Computed values

Crystal  Space group  System  Theory  Remark  Surface formation energy [J m-2]
MoPt  P4/mmm  (101) surface, 4.5 Å film  LDA (VWN)  doubtful: it includes the strain energy of another functional's geometry  2.54
Ga3P2As  Cc  (010) surface, 5.8 Å film  DFT-PBEsol  -  0.84